Computed values

When polar Pca2₁ HfO2 with cation-site fractions of 6.25% Ca and 12.5% Nb (stress-free, Hf26Nb4Ca2O64 SQS supercell, one configuration) is calculated with r2SCAN+rVV10, the mean net Bader charge of Nb is 2.88 e, the mean net Bader charge of Hf is 2.73 e, the mean net Bader charge of Ca is 1.58 e and the mean net Bader charge of O is -1.34 e.